Q: What does rev-vdW-DF2 give for the reaction Ir(cyclo[CH2CHCHCHCHCH])(MeCp)* → Ir(MeCp)* + cyclo[CH2CHCHCHCHCH]* on Ir(211) (remark: an earlier saddle may be higher)?
A: The stretched Ir-C bond length in the TS geometry (bond breaking) is 3.25 Å, the modulus of the imaginary harmonic frequency of the transition structure on a rigid slab is 104 cm-1, the total net Bader charge of the adsorbed species in the TS geometry is -0.12 e and the ZPE(TS) − ZPE(reactant state) is -0.01 eV.